CaZnNI (space group No. 63), temperature: 300
functional: Boltzmann equation in PET-MAD, on a structure that the potential relaxed and DFT didn't
coherence fraction κ_C/κ_L at 300 K (MLIP, BTE): 2 %
Γ_4ph/Γ_total of heat-carrying modes (300 K, BTE, ML potential): 14 %
Λ at κ_cum/κ_L = 0.5 (MLP-based phonon BTE, 300 K): 29.6 nm

NCl3 (space group P63)
functional: HSE06
calculated direct band gap: 3.68 eV

Sr2CaTeO6 (space group No. 14)
functional: r2SCAN
calculated direct band gap: 4.38 eV

K2Lu3Zn6Ge4 (space group P3m1)
functional: r2SCAN
r.m.s. velocity on the Fermi surface: 3.97 10⁵ m/s
plasma frequency anisotropy ω_p,mid/ω_p,min: 2.9

Sc3Al2C2O2N (space group R-3m)
functional: r2SCAN
ε_inf: 8.27
frequency of the lowest-lying optical mode: 122 1/cm
maximum zone-center phonon frequency with LO-TO splitting: 778 1/cm
greatest of the three principal refractive indices: 2.97
maximum principal-axis Born charge Z* for Sc: 5.64 e

Nd3LuN3 (space group No. 221)
functional: a learned potential, at 300 K with vibrations, on a structure that the potential relaxed and DFT didn't
V(300 K) from an ML potential including phonons: 17.79 Å³ per atom

Cs2GeCl4 (space group No. 63)
functional: HSE06
calculated VBM–CBM gap: 2.79 eV

Pt5HgSi (space group No. 123)
functional: anisotropic Eliashberg theory in r2SCAN
superconducting transition temperature from anisotropic Eliashberg theory with the r2SCAN functional: 0.6 K

K3NaAu2As2 (space group No. 11)
functional: HSE06
calculated direct band gap: 1.38 eV

α-Ga2O3 (space group No. 167), temperature: 300
functional: Boltzmann equation in r2SCAN
lattice thermal conductivity (κ_xx + κ_yy + κ_zz)/3 at 300 K in r2SCAN: 15.12 W/m·K
experimental value: Ga2O3 (β, C2/m): thermal conductivity 0.2 W/(cm K)

CuNbCl6 (space group No. 146)
functional: HSE06
calculated direct band gap: 1.89 eV

NaN3 (space group No. 194)
functional: r2SCAN+rVV10
formation energy per atom: -0.19 eV per atom
experimental value: NaN3 (R-3m): formation enthalpy 21 kJ/mol